Computed values

We ran r2SCAN+rVV10 on the reaction Ru(tmm)(CO)3 → C7H5O3Ru* + H* (by C-H scission; Ru(tmm)(CO)3 = tricarbonyl(trimethylenemethane)ruthenium) at a full inhibitor layer of acetylacetone (enol) (bound by Hacac → C5H7O2* + ½ H2; 2.7 per nm²) on clean W(110) (1.48 nm² of surface per supercell) (remark: not checked against measurements) and found that its ΔE_rxn (separated reactants → adsorbed products) is 1.24 eV.
We ran RPBE//rev-vdW-DF2 on the surface dissociation step H2(ad) → 2 H(ad) on molybdenum(110) with a pre-existing oxygen coverage of 8.0 atoms per nm² (slab area 1.12 × 10⁻¹⁴ cm² per cell) (remark: not checked against measurements) and found that its reaction energy for separately adsorbed reactants and products is -0.60 eV.
When the reaction O-H* + HfCl4 → O-HfCl3* + HCl at a full inhibitor layer of (dimethylamino)trimethylsilane (bound by SiMe3(NMe2) + H* → SiC3H9* + C2H7N; 2.0 per nm²) on β-Si3N4(0001) with 6.0 OH and 6.0 NH per nm² (1.50 nm² cell) is calculated with ωB97M-V//r2SCAN+rVV10 (remark: not checked against measurements; the slab has a lower form), the E(separated products) − E(separated reactants) is 0.38 eV.
We ran RPBE//rev-vdW-DF2 on cyclo[CCHCHCHCHCH]_ad + O_ad → cyclo[CCCHCHCHCH]_ad + OH_ad on the (10-15) surface of Ru (remark: not checked against measurements) and found that its reaction energy for separately adsorbed reactants and products is 0.37 eV.
We ran RPBE//rev-vdW-DF2 on the reaction AlH3Cl* + RuCl3* → RuHCl3* + AlH2Cl* on Al-terminated RuAl(100) (remark: this method puts whole depositions too far uphill; a bond is so stretched that an adsorbate may be little more than its pieces) and found that its reaction energy for separately adsorbed reactants and products is -0.24 eV.
We ran HSE06-D3(BJ)//r2SCAN+rVV10 on the reaction [C4H10O3P]* + Ru(dmbd)(CO)3 → [C4H10O3P]Ru(dmbd)(CO)2* + CO (Ru(dmbd)(CO)3 = tricarbonyl(2,3-dimethylbutadiene)ruthenium) at a full inhibitor layer of butylphosphonic acid (bound by BuPO3H2 + OH* → PC4H10O3* + H2O; 3.4 per nm²), less one molecule per cell, on a-SiO2 with an OH site density of 4.1 sites/nm² (1.45 nm² of surface per supercell) (remark: not checked against measurements; one patch of a glass that a learned potential made; the reference layer relaxed to a lower form; the slab has a lower form) and found that its ΔE_rxn (separated reactants → adsorbed products) is 0.65 eV and its E(separated products) − E(separated reactants) is 0.87 eV.
When the elementary step Ir(cyclo[C(CH2)CHCHCHCH])(ads) → Ir(ads) + cyclo[C(CH2)CHCHCHCH](ads) on the Ir(211) surface is calculated with r2SCAN+rVV10//rev-vdW-DF2 (remark: this method puts whole depositions too far uphill), the reaction energy for separately adsorbed reactants and products is 0.45 eV.
We ran ωB97M-V//r2SCAN+rVV10 on the reaction O-[C5H13O2Si]* + Hf(NMe2)4 → O-Hf(NMe2)3* + [C5H13O2Si]NMe2* (Hf(NMe2)4 = tetrakis(dimethylamido)hafnium) at a full inhibitor layer of trimethoxy(propyl)silane (bound by Si(nPr)(OMe)3 + H* → SiC5H13O2* + CH4O; 2.5 per nm²), less one molecule per cell, on amorphous HfO2 with 6.7 OH per nm² (1.19 nm² cell) (remark: not checked against measurements; one patch of a glass that a learned potential made; other bonds change too) and found that its ΔE_rxn (separated reactants → adsorbed products) is -0.41 eV.
When the reaction O-H* + O-Hf(NMe2)3* → (O)2Hf(NMe2)2* + HNMe2 (later ligand exchange; following O-H* + Hf(NMe2)4 → O-Hf(NMe2)3* + HNMe2; the grafted Hf is bonded to two O of the surface) on hydroxylated ZrO2 (monoclinic) (-111), 4.5 bridging OH/nm^2 (slab model with a 1.33 nm² lateral cell) is calculated with HSE06-D3(BJ)//r2SCAN+rVV10 (remark: not checked against measurements), the best-site reaction energy, products separated is 0.95 eV.
We ran optB88-vdW//r2SCAN+rVV10 on the reaction Hf(MeCp)2Me(OMe) → Hf(MeCp)2(OMe)* + Me* (Hf(MeCp)2Me(OMe) = methoxo(methyl)bis(methylcyclopentadienyl)hafnium) on a-TiO2 with an OH site density of 4.1 sites/nm² (1.46 nm² of surface per supercell) (remark: not checked against measurements; one patch of a glass that a learned potential made) and found that its reaction energy before product desorption, relative to the separated reactants, with the surface annealed is -1.61 eV.
We ran RPBE//r2SCAN+rVV10 on the reaction C2H5S* → C2H5* + S* at a full inhibitor layer of ethanethiol (bound by EtSH → C2H5S* + ½ H2; 6.1 per nm²) on clean Cu(111) (1.48 nm² of surface per supercell) (remark: r2SCAN+rVV10 missed its lab check on layers' densities and losses; the products may lie far above their lowest places) and found that its ΔE_rxn to the adsorbed products is 0.64 eV.
When the reaction SiMe3(OMe) → SiMe3* + OMe* (SiMe3(OMe) = methoxytrimethylsilane) on clean TiN(100) (1.16 nm² of surface per supercell) is calculated with optB88-vdW//r2SCAN+rVV10 (remark: not checked against measurements; the path is probably at a poor site), the ΔE_rxn (separated reactants → adsorbed products) is -0.65 eV.